Calculated properties

According to r2SCAN+rVV10, HgCd3Te2Se2(120) (space group Pmn2_1) has a γ_surf of 0.31 J m⁻². According to DD-r2SCANH with spin-orbit coupling, Zn3Ge5Re4O6N10 (space group R3m) has a DD-r²SCANH direct–fundamental gap difference E_g,dir − E_g of 0.12 eV. According to r2SCAN meta-GGA, zinc silicon arsenide (ZnSiAs2) (space group Pmc2_1) has a volume per atom of 21.5 Å³ per atom. According to r2SCAN meta-GGA, the (01-11) surface of SrMg2N2 (space group P-3m1) (remark: on (01−11), nearest to N and Sr) has a r²SCAN barrier height ΔE‡ for dissociating adsorbed H2 of 0.04 eV and a r2SCAN saddle-point energy for H2 dissociation of -0.02 eV. At the r2SCAN meta-GGA level, ScZr2N2 (space group R-3m) shows a shear modulus of elasticity of 106 GPa and a Young's modulus of 264 GPa. According to HSE06 hybrid DFT, InPaN2 (space group R3m) has a theoretical smallest direct gap of 1.68 eV and a theoretical band-gap energy (incl. SOC) of 1.55 eV. At the r2SCAN meta-GGA level, CuTiTaO5 (space group C2/m) shows a net magnetization of 0.00 μB per atom. At the HSE06+D3 level, cesium monoantimonide (CsSb) (space group Cmcm) shows a net magnetization of 0.00 μB per atom. According to r2SCAN+U+rVV10, Cu5Ga5O10N2(310) (space group P2/m) (remark: may be polar) has a γ_surf of 1.39 J m⁻². According to r2SCAN meta-GGA, Ba2FeTiO6(103) (space group I4/mmm) has a γ_surf of 1.17 J m⁻². According to r2SCAN+rVV10, Sc5GeTa18S36 (space group P321) (remark: with most of the surface rearranged) has an elongation of the Wulff polyhedron of 1, a degree of flatness of the equilibrium particle shape of 1.65, an area fraction of the dominant facet family in the Wulff shape of 32 %, a Wulff-averaged surface energy of 1.28 J m⁻², a ΔE_f (5 nm particle) of -1.289 eV atom⁻¹ and a sphericity (Wulff construction) of 0.90. When LiReO4 (phase not stated) is measured, the density is 4.61 g/cm³. At the r2SCAN meta-GGA level, lithium perrhenate (LiReO4) (space group P-1) shows a density of 5.27 g/cm³, a decomposition energy (negative if stable) of 10 meV atom⁻¹ and a crystal binding energy relative to isolated atoms of 5.40 eV atom⁻¹. According to RPBE, Nb4N5(001) (space group I-4m2) (slab: large) has an adsorption energy of atomic hydrogen at the GGA-RPBE level of -0.68 eV. At the r2SCAN+rVV10 level, ordered In0.8Ga0.2As (space group R3m) shows a shear modulus of elasticity of 31 GPa and a Young's modulus of 79 GPa. According to DFT (PBEsol), Ti2GaAl4Si(011) (space group Cmmm) has a γ_surf of 1.59 J m⁻². At the HSE06, as a correction to r2SCAN+rVV10 level, CrNb4V2SiO20(010) (space group Pm) (remark: a learned potential puts a cut that couldn't be used 0.21 J/m² lower) shows an ionization energy (HSE06) of 9.43 eV and an EA (HSE06, most stable surface) of 6.63 eV. At the r2SCAN meta-GGA level, benitoite-type BaSi4O9(11-22) shows a VBM depth below vacuum of 6.70 eV. According to DFT (PBEsol), NaLaMgTeO6 (space group P21) (elements: metals) has a lowest energy change on exchanging the positions of two dissimilar atoms of 0.44 eV. According to r2SCAN+rVV10, a neutral S vacancy defect (Vac_S) in KBa7Fe3GeS16 (space group Pm) has a change in net spin moment caused by a single vacancy of -0.61 μB. According to r2SCAN meta-GGA, YCuSe2 (space group Pnma) has a shear modulus of elasticity of 25 GPa and a Young's modulus of 65 GPa. At the r2SCAN meta-GGA level, SrPd5(0001) (space group P6/mmm) shows a γ_surf of 1.46 J m⁻². At the r2SCAN meta-GGA level, Mn5Co2N (space group Cmmm) shows a K_0 of 128 GPa. According to LDA against the same mixture relaxed again, Cs2PtGe2 (space group P-1) (compare: mixture) has an energy above the competing phase assemblage in the local-density approximation of 76 meV atom⁻¹. At the optB86b-vdW level, Na2MgSbI (space group P4/nmm) shows a volume per atom of 29.9 Å³ per atom.